Relaxed structures from a DFT study of Co(EtCp)2 adsorbed on Co/Si-terminated CoSi2(110)

They can include metastable forms and reference structures, such as a clean host or a free molecule. Learned potentials proposed many of the starting structures, and made any amorphous part.

A slab (C14Co41H18Si80), relaxed in rev-vdW-DF2 with the first 72 atoms held:
153
Lattice="13.1029 0 0 -4.3676 12.3535 0 0 0 27.5" pbc="T T F"
Co 0 0 6
Co 6.551 0 6
Si 2.184 0.772 6
Si 8.735 0.772 6
Si 0 2.316 6
Si 6.551 2.316 6
Co 2.184 3.088 6
Co 8.735 3.088 6
Si 4.368 3.861 6
Si 10.919 3.861 6
Si 2.184 5.405 6
Si 8.735 5.405 6
Co -2.184 6.177 6
Co 4.368 6.177 6
Si 0 6.949 6
Si 6.551 6.949 6
Si -2.184 8.493 6
Si 4.368 8.493 6
Co 0 9.265 6
Co 6.552 9.265 6
Si 2.184 10.037 6
Si 8.735 10.037 6
Si 0 11.581 6
Si 6.551 11.581 6
Co 3.276 0 7.891
Co 9.827 0 7.891
Si 5.46 0.772 7.891
Si 12.011 0.772 7.891
Si 3.276 2.316 7.891
Si 9.827 2.316 7.891
Co -1.092 3.088 7.891
Co 5.459 3.088 7.891
Si 1.092 3.861 7.891
Si 7.643 3.861 7.891
Si -1.092 5.405 7.891
Si 5.46 5.405 7.891
Co 1.092 6.177 7.891
Co 7.643 6.177 7.891
Si 3.276 6.949 7.891
Si 9.827 6.949 7.891
Si 1.092 8.493 7.891
Si 7.643 8.493 7.891
Co -3.276 9.265 7.891
Co 3.276 9.265 7.891
Si -1.092 10.037 7.891
Si 5.46 10.037 7.891
Si -3.276 11.581 7.891
Si 3.276 11.581 7.891
Co 0 0 9.783
Co 6.551 0 9.783
Si 2.184 0.772 9.783
Si 8.735 0.772 9.783
Si 0 2.316 9.783
Si 6.551 2.316 9.783
Co 2.184 3.088 9.783
Co 8.735 3.088 9.783
Si 4.368 3.861 9.783
Si 10.919 3.861 9.783
Si 2.184 5.405 9.783
Si 8.735 5.405 9.783
Co -2.184 6.177 9.783
Co 4.368 6.177 9.783
Si 0 6.949 9.783
Si 6.551 6.949 9.783
Si -2.184 8.493 9.783
Si 4.368 8.493 9.783
Co 0 9.265 9.783
Co 6.552 9.265 9.783
Si 2.184 10.037 9.783
Si 8.735 10.037 9.783
Si 0 11.581 9.783
Si 6.551 11.581 9.783
Co 3.274 0 11.635
Co 9.828 0.002 11.639
Co -1.089 3.084 11.643
Co 5.464 3.087 11.645
Co 7.645 6.174 11.639
Co -3.275 9.261 11.628
Si 5.47 0.762 11.701
Si 12.025 0.762 11.711
Si 3.268 2.33 11.693
Si 9.816 2.327 11.704
Si 1.102 3.853 11.697
Si 7.66 3.852 11.706
Si -1.109 5.41 11.704
Si 5.449 5.414 11.702
Co 1.088 6.181 11.652
Si 3.287 6.941 11.7
Si 9.84 6.939 11.705
Si 1.074 8.506 11.706
Si 7.628 8.497 11.698
Co 3.272 9.266 11.651
Si -1.085 10.028 11.704
Si 5.47 10.03 11.696
Si -3.292 11.586 11.709
Si 3.264 11.594 11.701
Si 2.21 0.783 13.509
Si 6.542 2.33 13.546
Si 4.381 3.849 13.544
Si 2.176 5.412 13.54
Si -0.001 6.95 13.538
Si 4.359 8.5 13.54
Si 2.181 10.034 13.539
Si 8.751 9.999 13.519
Si 6.518 11.59 13.539
Co 6.551 0.004 13.581
Si 8.756 0.758 13.552
Si -0.016 2.335 13.555
Co 2.185 3.094 13.576
Co 8.742 3.09 13.587
Si 10.947 3.845 13.555
Si 8.709 5.421 13.555
Co 4.37 6.179 13.58
Co 10.913 6.175 13.585
Si 6.577 6.934 13.552
Si -2.224 8.515 13.567
Co -0.015 9.273 13.588
Co 6.547 9.265 13.579
Si -0.022 11.604 13.554
Co 8.73 12.349 13.605
H -2.591 10.884 15.899
H 7.937 11.705 16.142
C -2.925 11.847 16.283
H 11.927 2.807 16.437
C -4.284 12.297 16.377
H 10.435 0.805 16.455
H 8.631 9.241 16.657
C 2.282 0.51 16.842
H 3.366 0.469 16.912
H 9.12 7.568 16.941
C 0.076 1.229 17.026
C 1.442 1.574 17.292
C 11.987 2.093 17.283
C 10.663 1.341 17.389
C 8.857 8.508 17.447
H 9.835 2.043 17.563
H 1.776 2.492 17.77
H -2.167 9.049 17.757
H 7.936 8.331 18.022
H 10.676 0.61 18.212
H -0.933 2.705 18.182
Co -3.396 12.169 18.241
C -3.099 8.975 18.342
H 7.54 10.551 18.988
H -2.902 8.206 19.113
C -3.333 10.276 19.055
C 8.511 10.908 19.323
H -1.245 10.941 19.559
C -2.316 11.121 19.622
C 8.749 12.123 20.046
C -2.943 12.248 20.242
H 12.36 0.482 20.363
H 1.933 0.721 20.733

A slab (C14Co41H18Si80), relaxed in rev-vdW-DF2 with the first 72 atoms held:
153
Lattice="13.1029 0 0 -4.3676 12.3535 0 0 0 27.5" pbc="T T F"
Co 0 0 6
Co 6.551 0 6
Si 2.184 0.772 6
Si 8.735 0.772 6
Si 0 2.316 6
Si 6.551 2.316 6
Co 2.184 3.088 6
Co 8.735 3.088 6
Si 4.368 3.861 6
Si 10.919 3.861 6
Si 2.184 5.405 6
Si 8.735 5.405 6
Co -2.184 6.177 6
Co 4.368 6.177 6
Si 0 6.949 6
Si 6.551 6.949 6
Si -2.184 8.493 6
Si 4.368 8.493 6
Co 0 9.265 6
Co 6.552 9.265 6
Si 2.184 10.037 6
Si 8.735 10.037 6
Si 0 11.581 6
Si 6.551 11.581 6
Co 3.276 0 7.891
Co 9.827 0 7.891
Si 5.46 0.772 7.891
Si 12.011 0.772 7.891
Si 3.276 2.316 7.891
Si 9.827 2.316 7.891
Co -1.092 3.088 7.891
Co 5.459 3.088 7.891
Si 1.092 3.861 7.891
Si 7.643 3.861 7.891
Si -1.092 5.405 7.891
Si 5.46 5.405 7.891
Co 1.092 6.177 7.891
Co 7.643 6.177 7.891
Si 3.276 6.949 7.891
Si 9.827 6.949 7.891
Si 1.092 8.493 7.891
Si 7.643 8.493 7.891
Co -3.276 9.265 7.891
Co 3.276 9.265 7.891
Si -1.092 10.037 7.891
Si 5.46 10.037 7.891
Si -3.276 11.581 7.891
Si 3.276 11.581 7.891
Co 0 0 9.783
Co 6.551 0 9.783
Si 2.184 0.772 9.783
Si 8.735 0.772 9.783
Si 0 2.316 9.783
Si 6.551 2.316 9.783
Co 2.184 3.088 9.783
Co 8.735 3.088 9.783
Si 4.368 3.861 9.783
Si 10.919 3.861 9.783
Si 2.184 5.405 9.783
Si 8.735 5.405 9.783
Co -2.184 6.177 9.783
Co 4.368 6.177 9.783
Si 0 6.949 9.783
Si 6.551 6.949 9.783
Si -2.184 8.493 9.783
Si 4.368 8.493 9.783
Co 0 9.265 9.783
Co 6.552 9.265 9.783
Si 2.184 10.037 9.783
Si 8.735 10.037 9.783
Si 0 11.581 9.783
Si 6.551 11.581 9.783
Co 3.277 -0.001 11.632
Co 9.826 0 11.645
Co -1.093 3.089 11.645
Co 5.462 3.092 11.637
Co 1.091 6.177 11.646
Co 7.644 6.176 11.64
Co 9.825 9.261 11.637
Si 5.473 0.77 11.698
Si 12.022 0.765 11.699
Si 3.27 2.328 11.696
Si 9.813 2.326 11.704
Si 1.102 3.852 11.699
Si 7.657 3.851 11.706
Si -1.106 5.414 11.704
Si 5.448 5.414 11.704
Si 3.288 6.939 11.702
Si 9.84 6.938 11.706
Si 1.079 8.5 11.701
Si 7.63 8.501 11.704
Co 3.275 9.265 11.65
Si -1.085 10.025 11.698
Si 5.473 10.029 11.702
Si -3.288 11.583 11.696
Si 3.264 11.591 11.701
Si 2.191 0.766 13.513
Si 2.169 5.415 13.545
Si 4.356 8.501 13.546
Si 2.19 10.033 13.55
Si -0.009 11.587 13.521
Si 6.536 11.592 13.545
Co 6.553 0.006 13.578
Si 8.752 0.762 13.551
Si -0.015 2.327 13.55
Si 6.525 2.34 13.558
Co 2.187 3.089 13.575
Co 8.737 3.09 13.586
Si 4.396 3.843 13.554
Si 10.939 3.846 13.553
Si 8.711 5.421 13.553
Co 4.369 6.178 13.583
Co 10.918 6.174 13.586
Si 0.015 6.936 13.551
Si 6.575 6.932 13.553
Si -2.214 8.509 13.558
Co -0.006 9.261 13.578
Co 6.551 9.263 13.583
Si 8.76 10.016 13.553
Co -4.368 12.35 13.574
H 4.121 1.379 15.663
H -2.127 11.075 15.665
H 0.292 0.449 16.379
H 1.868 2.673 16.413
C 4.25 1.323 16.743
H 3.591 4.502 16.707
H 7.829 10.596 16.707
C -2.042 10.98 16.746
H 1.644 12.309 16.947
H -0.188 9.745 16.978
H 6.808 11.983 17.139
H 1.964 5.039 17.172
C 0.203 -0.001 17.385
C 5.248 0.567 17.426
C 2.284 2.899 17.412
C 2.782 4.353 17.438
C -1.014 10.279 17.445
C 7.713 11.425 17.421
C 3.4 1.952 17.71
C -2.917 11.596 17.701
Co -0.973 12.254 17.957
H 0.065 0.827 18.101
H 1.468 2.77 18.142
H 3.161 4.626 18.434
H 7.566 10.999 18.425
C 5.029 0.723 18.833
C -1.244 10.451 18.849
C 3.889 1.571 19.007
C -2.411 11.265 19.005
H 5.603 0.25 19.626
H -0.62 10.064 19.651
H -2.831 11.604 19.95
H 3.446 1.858 19.959

A slab (C14Co41H18Si80), relaxed in rev-vdW-DF2 with the first 72 atoms held:
153
Lattice="13.1029 0 0 -4.3676 12.3535 0 0 0 27.5" pbc="T T F"
Co 0 0 6
Co 6.551 0 6
Si 2.184 0.772 6
Si 8.735 0.772 6
Si 0 2.316 6
Si 6.551 2.316 6
Co 2.184 3.088 6
Co 8.735 3.088 6
Si 4.368 3.861 6
Si 10.919 3.861 6
Si 2.184 5.405 6
Si 8.735 5.405 6
Co -2.184 6.177 6
Co 4.368 6.177 6
Si 0 6.949 6
Si 6.551 6.949 6
Si -2.184 8.493 6
Si 4.368 8.493 6
Co 0 9.265 6
Co 6.552 9.265 6
Si 2.184 10.037 6
Si 8.735 10.037 6
Si 0 11.581 6
Si 6.551 11.581 6
Co 3.276 0 7.891
Co 9.827 0 7.891
Si 5.46 0.772 7.891
Si 12.011 0.772 7.891
Si 3.276 2.316 7.891
Si 9.827 2.316 7.891
Co -1.092 3.088 7.891
Co 5.459 3.088 7.891
Si 1.092 3.861 7.891
Si 7.643 3.861 7.891
Si -1.092 5.405 7.891
Si 5.46 5.405 7.891
Co 1.092 6.177 7.891
Co 7.643 6.177 7.891
Si 3.276 6.949 7.891
Si 9.827 6.949 7.891
Si 1.092 8.493 7.891
Si 7.643 8.493 7.891
Co -3.276 9.265 7.891
Co 3.276 9.265 7.891
Si -1.092 10.037 7.891
Si 5.46 10.037 7.891
Si -3.276 11.581 7.891
Si 3.276 11.581 7.891
Co 0 0 9.783
Co 6.551 0 9.783
Si 2.184 0.772 9.783
Si 8.735 0.772 9.783
Si 0 2.316 9.783
Si 6.551 2.316 9.783
Co 2.184 3.088 9.783
Co 8.735 3.088 9.783
Si 4.368 3.861 9.783
Si 10.919 3.861 9.783
Si 2.184 5.405 9.783
Si 8.735 5.405 9.783
Co -2.184 6.177 9.783
Co 4.368 6.177 9.783
Si 0 6.949 9.783
Si 6.551 6.949 9.783
Si -2.184 8.493 9.783
Si 4.368 8.493 9.783
Co 0 9.265 9.783
Co 6.552 9.265 9.783
Si 2.184 10.037 9.783
Si 8.735 10.037 9.783
Si 0 11.581 9.783
Si 6.551 11.581 9.783
Co 3.276 0.002 11.634
Co 9.823 -0.001 11.637
Co -1.086 3.087 11.649
Co 5.462 3.083 11.635
Co 1.094 6.175 11.644
Co 7.639 6.182 11.648
Co 3.276 9.261 11.63
Co 9.824 9.268 11.649
Si 5.475 0.761 11.717
Si 12.021 0.761 11.701
Si 3.266 2.327 11.706
Si 9.82 2.331 11.69
Si 1.111 3.852 11.705
Si 7.652 3.854 11.697
Si -1.102 5.415 11.701
Si 5.443 5.408 11.703
Si 3.291 6.94 11.704
Si 9.838 6.942 11.699
Si 1.078 8.499 11.698
Si 7.625 8.507 11.707
Si -1.081 10.031 11.697
Si 5.468 10.028 11.704
Si -3.286 11.595 11.703
Si 3.256 11.585 11.712
Si 8.753 0.786 13.503
Si 0 2.326 13.541
Si 10.926 3.854 13.539
Si 8.723 5.416 13.541
Si 0.02 6.94 13.548
Si 6.557 6.948 13.541
Si -2.193 8.504 13.54
Si 2.203 9.996 13.528
Si 8.736 10.033 13.539
Si -0.044 11.596 13.544
Co -0.001 0.004 13.581
Si 2.214 0.753 13.561
Si 6.525 2.346 13.56
Co 2.195 3.09 13.587
Co 8.735 3.095 13.572
Si 4.408 3.841 13.562
Si 2.166 5.416 13.551
Co -2.182 6.181 13.579
Co 4.365 6.176 13.584
Si 4.33 8.514 13.567
Co -0.003 9.267 13.577
Co 6.538 9.273 13.589
Si 6.528 11.605 13.558
Co 2.177 12.346 13.614
H 4.277 1.848 15.998
H 3.999 11.199 16.006
H 1.3 11.448 16.15
C 3.451 12.096 16.289
C 2.024 12.24 16.326
C 8.39 0.962 16.78
H 2.444 9.316 16.808
C 6.076 1.188 16.86
H 9.454 1.171 16.869
C 4.693 1.733 17.018
C 7.321 1.851 17.11
H 5.156 3.85 17.198
H 3.176 7.774 17.262
H 4.056 0.973 17.504
H 7.436 2.857 17.504
C 4.609 3.069 17.747
C 2.735 8.695 17.669
H 3.563 3.396 17.824
H 4.672 9.605 18.03
Co 7.22 0.118 18.209
H 1.82 8.415 18.212
C 3.735 9.411 18.578
H 5.025 3.007 18.766
H 1.006 10.549 19.075
C 3.247 10.698 19.179
H 4.013 8.74 19.411
C 1.887 11.106 19.385
H 5.164 11.778 19.639
C 4.077 11.76 19.681
C 6.249 0.042 20.008
C 7.608 0.443 20.201
H 5.367 0.625 20.26
H 7.944 1.386 20.623

A slab (C14Co41H18Si80), relaxed in rev-vdW-DF2 with the first 72 atoms held:
153
Lattice="13.1029 0 0 -4.3676 12.3535 0 0 0 27.5" pbc="T T F"
Co 0 0 6
Co 6.551 0 6
Si 2.184 0.772 6
Si 8.735 0.772 6
Si 0 2.316 6
Si 6.551 2.316 6
Co 2.184 3.088 6
Co 8.735 3.088 6
Si 4.368 3.861 6
Si 10.919 3.861 6
Si 2.184 5.405 6
Si 8.735 5.405 6
Co -2.184 6.177 6
Co 4.368 6.177 6
Si 0 6.949 6
Si 6.551 6.949 6
Si -2.184 8.493 6
Si 4.368 8.493 6
Co 0 9.265 6
Co 6.552 9.265 6
Si 2.184 10.037 6
Si 8.735 10.037 6
Si 0 11.581 6
Si 6.551 11.581 6
Co 3.276 0 7.891
Co 9.827 0 7.891
Si 5.46 0.772 7.891
Si 12.011 0.772 7.891
Si 3.276 2.316 7.891
Si 9.827 2.316 7.891
Co -1.092 3.088 7.891
Co 5.459 3.088 7.891
Si 1.092 3.861 7.891
Si 7.643 3.861 7.891
Si -1.092 5.405 7.891
Si 5.46 5.405 7.891
Co 1.092 6.177 7.891
Co 7.643 6.177 7.891
Si 3.276 6.949 7.891
Si 9.827 6.949 7.891
Si 1.092 8.493 7.891
Si 7.643 8.493 7.891
Co -3.276 9.265 7.891
Co 3.276 9.265 7.891
Si -1.092 10.037 7.891
Si 5.46 10.037 7.891
Si -3.276 11.581 7.891
Si 3.276 11.581 7.891
Co 0 0 9.783
Co 6.551 0 9.783
Si 2.184 0.772 9.783
Si 8.735 0.772 9.783
Si 0 2.316 9.783
Si 6.551 2.316 9.783
Co 2.184 3.088 9.783
Co 8.735 3.088 9.783
Si 4.368 3.861 9.783
Si 10.919 3.861 9.783
Si 2.184 5.405 9.783
Si 8.735 5.405 9.783
Co -2.184 6.177 9.783
Co 4.368 6.177 9.783
Si 0 6.949 9.783
Si 6.551 6.949 9.783
Si -2.184 8.493 9.783
Si 4.368 8.493 9.783
Co 0 9.265 9.783
Co 6.552 9.265 9.783
Si 2.184 10.037 9.783
Si 8.735 10.037 9.783
Si 0 11.581 9.783
Si 6.551 11.581 9.783
Co 3.279 0.003 11.635
Co 9.827 0.001 11.646
Co -1.092 3.088 11.648
Co 5.46 3.088 11.639
Co 7.641 6.173 11.635
Co -3.275 9.265 11.627
Co 3.276 9.265 11.648
Si 5.473 0.762 11.706
Si 12.023 0.763 11.701
Si 3.264 2.324 11.704
Si 9.813 2.325 11.703
Si 1.104 3.85 11.702
Si 7.656 3.85 11.706
Si -1.105 5.412 11.7
Si 5.447 5.412 11.704
Co 1.092 6.177 11.653
Si 3.29 6.94 11.703
Si 9.834 6.938 11.698
Si 1.081 8.503 11.7
Si 7.632 8.495 11.697
Si -1.078 10.035 11.699
Si 5.472 10.03 11.7
Si -3.281 11.592 11.698
Si 3.263 11.592 11.704
Si -0.012 2.324 13.544
Si 10.93 3.852 13.548
Si 2.177 5.407 13.542
Si 0 6.949 13.545
Si -2.199 8.505 13.525
Si 4.356 8.5 13.545
Si 2.197 10.03 13.548
Si 8.756 10.028 13.52
Si 6.538 11.592 13.548
Co 6.554 0.002 13.586
Si 2.216 0.75 13.556
Si 8.754 0.758 13.553
Si 6.526 2.334 13.553
Co 2.186 3.086 13.582
Co 8.734 3.085 13.585
Si 4.392 3.842 13.553
Si 8.702 5.421 13.559
Co 4.368 6.175 13.584
Co 10.913 6.175 13.577
Si 6.579 6.924 13.556
Co 0.001 9.272 13.578
Co 6.554 9.262 13.574
Si -0.029 11.607 13.56
Co -4.363 12.352 13.578
H 8.818 7.996 15.618
H -2.294 10.549 15.749
H 8.558 11.934 16.297
H 6.992 10.022 16.476
H 1.583 1.343 16.729
C 8.842 7.878 16.7
H 6.031 8.584 16.693
C -2.255 10.501 16.837
H -0.056 1.945 17.05
H 10.662 6.61 17.001
H -0.553 9.089 17.198
C 6.709 9.27 17.234
C -4.21 12.151 17.329
C 0.71 1.231 17.388
C 9.821 7.147 17.436
C 7.918 8.478 17.62
C -1.336 9.726 17.606
C -3.161 11.165 17.728
Co 9.862 9.11 17.989
H 5.116 10.512 18.01
H 8.012 12.064 17.983
H 1.013 1.498 18.412
C 5.961 9.922 18.392
C 9.522 7.296 18.828
C 8.354 8.118 18.941
C -1.664 9.902 18.99
H 6.61 10.598 18.97
H 5.557 9.168 19.085
C -2.791 10.782 19.063
H 10.096 6.885 19.655
H -1.17 9.423 19.831
H 7.892 8.439 19.871
H -3.302 11.092 19.973
